Computed values

HSEsol predicts that the (010) surface of In3PSb2 [Imm2] (20.1 Å film) has an E_vac − E_VBM of 4.99 eV.